* Ni$_2$AuSn [F$\bar{4}$3m], keeping the Ni$_2$CuSn lattice: LAK calculated VBM–CBM gap 0.00 eV
* W2Se3Te [P-6m2]: SCAN+rVV10 calculated VBM–CBM gap 0.75 eV
* cesium tetrabromomanganate(II) [I4/mmm], keeping the Cs$_2$MnCl$_4$ lattice: HSE06 hybrid DFT calculated VBM–CBM gap 3.21 eV
* CdPb$_4$Se$_5$ [I4/mmm], -1% (110) biaxial strain: HSE06 hybrid DFT calculated VBM–CBM gap 0.78 eV
* CaIrCoSi$_2$ [F222], F222 site ordering: optPBE-vdW calculated VBM–CBM gap 0.00 eV
* Pb$_2$MgGeS$_4$ [Pmm2]: HSE06 hybrid DFT calculated VBM–CBM gap 0.50 eV
* BaSn$_2$Te$_3$ [P$\bar{3}$m1], P$\bar{3}$m1 ordered phase, 33% dissimilar pairs: r2SCAN meta-GGA calculated VBM–CBM gap 0.97 eV
* GaBP$_2$ [P3m1], +0.8% (11$\bar{2}$0) biaxial strain: M08-HX calculated VBM–CBM gap 2.98 eV
* MgZnSiO$_4$ [Cm]: r2SCAN meta-GGA calculated VBM–CBM gap 3.25 eV
* YRh2GaGe [P4/nmm]: HSE06 hybrid DFT calculated VBM–CBM gap 0.00 eV
* Yb$_4$Sb$_2$O [I4/mmm]: HSEsol (remark: 4f levels left out) calculated VBM–CBM gap 0.97 eV
* ordered Mg$_{0.5}$Zn$_{0.5}$Al$_2$O$_4$ [F$\bar{4}$3m], at 8 gigapascals: HSE06 hybrid DFT calculated VBM–CBM gap 6.77 eV